Computed values

DFT (PBE) predicts that KLuS₂ (potassium lutetium sulfide) (R-3m, no. 166) (at 1 GPa) has an orientationally averaged effective hole mass (harmonic average) of 0.504 m_0.
revPBE predicts that 8H-silicon carbide has an orientationally averaged effective hole mass (harmonic average) of 0.630 m_0. Measurements on SiC (6H, P63mc) find a hole mass of 1 m_e.
PBE+D3(BJ) predicts that a sheet of In8Te2Se5S (-1.5% uniaxial strain in its plane, at right angles to a shortest lattice vector) has an orientationally averaged effective hole mass (harmonic average) of 0.279 m_0.
DFT (PBEsol) predicts that Ga₆AlP₂As₅ (R3m, no. 160) (uniaxial ε_[0001] = +2%, ε⊥ = 0) has an orientationally averaged effective hole mass (harmonic average) of 0.119 m_0, a strain energy of 3.805 meV per atom and a σ (uniaxial, tension positive) of 2.898 GPa.
r2SCAN meta-GGA gives Ba₄PdO₆ (R-3c, no. 167) (+2.4% biaxial strain parallel to (10-10), zero out-of-plane strain) an orientationally averaged effective hole mass (harmonic average) of 1.449 m_0 and an average in-plane stress (tensile positive) of 4.191 GPa.
mBJ gives MgLaScO₄ (I4mm, no. 107) an orientationally averaged effective hole mass (harmonic average) of 3.032 m_0.
PBE+D3(BJ) predicts that ordered Al₀.₆Ga₀.₄P₀.₂As₀.₈ (R3m, no. 160) has an orientationally averaged effective hole mass (harmonic average) of 0.188 m_0.
DFT (PBEsol) predicts that HfGe₄SiN₈ (C2/m, no. 12) has an orientationally averaged effective hole mass (harmonic average) of 0.431 m_0.
r2SCAN meta-GGA predicts that alpha-ferric oxide (R-3c, no. 167) (remark: doubtful: the run may have ended in a false, metastable or unconverged electronic or spin state) has an orientationally averaged effective hole mass (harmonic average) of 1.555 m_0 and a highest spin moment of any atom of 4.000 μ_B. Experimentally, Fe2O3 (R-3c) has an ordered moment of 4.9 μB (α, for Fe, 4.2 K).
DFT (PBEsol) gives LaAgTi₂O₆ (P4/mmm, no. 123) ((001) biaxial strain, ε = +2.4%) (remark: doubtful) an orientationally averaged effective hole mass (harmonic average) of 1.577 m_0.
DFT (PBEsol) predicts that LuH₃O₃ (P6₃, no. 173) ((11-20) biaxial strain, ε = -3%) has an orientationally averaged effective hole mass (harmonic average) of 1.099 m_0, a strain energy of 7.136 meV per atom and an average in-plane stress (tensile positive) of -3.993 GPa.
DFT-LDA predicts that CsYCdSe₃ (Cmcm, no. 63) (+2.4% [010]/[001] shear strain) has an orientationally averaged effective hole mass (harmonic average) of 0.415 m_0, a strain energy of 0.616 meV per atom and a stress in shear of 0.285 GPa.